* Co8P8Te5Se3 (space group P1), -1% biaxial strain in the (001) plane: DFT (PBEsol) calculated energy gap 0.30 eV
* OsBi6O12 (space group R-3): WC calculated energy gap 0.00 eV